First-principles data

| crystal | symmetry | system | method | result | measured |
|---|---|---|---|---|---|
| Pd<sub>4</sub>Cu<sub>5</sub>Sb (10-2) | P-1 | - | r²SCAN | surface energy 1.3 J/m² | - |
| La<sub>5</sub>In<sub>2</sub> | Ibam | - | r²SCAN+rVV10 | ratio of the second-greatest to the greatest of the three principal plasma energies 0.65; share of sunlight that a flat surface absorbs 36 %; transmittance of daylight through a film 10 nm thick 22 %; plasmonic quality −ε1/ε2 at 1550 nm 0.14; reflectance at 1550 nm 71 %; contrast of the reflectance between polarisations at 1550 nm 6 points | - |
| CuMg<sub>2</sub>GaTe<sub>4</sub> | I-42m | - | r²SCAN | energy of formation -0.7 eV per atom | - |
| LaAgF<sub>4</sub> | P4/mmm | - | HSEsol | net moment 0.0 μB per atom | - |
| BaSnS2 | P21/c | - | HSE06 | calculated least direct gap 2.46 eV; calculated band gap with spin-orbit coupling 2.29 eV | band gap 2.4 eV (monoclinic) |
| Hf<sub>2</sub>CuGe<sub>2</sub> (001) | C2/m | - | r²SCAN | work function 4.8 eV | - |
| Ti<sub>2</sub>InN MAX phase | - | - | phonons alone in PBEsol, at 300 K | mean free path of electrons at 300 K 7.8 nm | - |
| Y<sub>4</sub>NiS<sub>3</sub> (10-1) | P2/c | NM calculation | r²SCAN | surface energy 0.8 J/m² | - |
| CaNiN | P42/mmc | - | r²SCAN | spin polarisation of the current, negative for the minority spin 0.00 % | - |
| orthorhombic thulium nickel germanide (TmNi₆Ge₆) | Immm | - | r²SCAN | ratio of the second-greatest to the greatest of the three principal plasma energies 0.64; share of sunlight that a flat surface absorbs 45 %; transmittance of daylight through a film 200 nm thick 0.00 %; plasmonic quality −ε1/ε2 at 555 nm 0.00; reflectance at 555 nm 50 %; contrast of the reflectance between polarisations at 555 nm 2 points | - |
| stannite-type Cu<sub>2</sub>ZnSiSe<sub>4</sub> | - | - | Boltzmann equation in r²SCAN | share of the lattice thermal conductivity that is tunnelling between modes at 300 K by the Boltzmann equation in r2SCAN 2.00 %; ratio of the best direction's lattice thermal conductivity to the worst's at 300 K by the Boltzmann equation in r2SCAN 1.11; lattice thermal conductivity in its worst direction at 300 K by the Boltzmann equation in r2SCAN 5.26 W/(m K); mean width of the phonons, as a share of their frequency, at 300 K by the Boltzmann equation in r2SCAN 2.20 %; mean lattice thermal conductivity in r2SCAN at 300 K 5.65 W/(m K) | - |
| rhombohedral magnesium manganese tungsten oxide (Mg₂MnWO₆) | R3 | start: HSE06 | G0W0 from HSE06 | band gap by G0W0 from HSE06 3.98 eV; least direct gap within one spin by G0W0 from HSE06 4.03 eV; splitting of the conduction edge between the spins by G0W0 from HSE06 0.00 eV; splitting of the valence edge between the spins by G0W0 from HSE06 0.00 eV | - |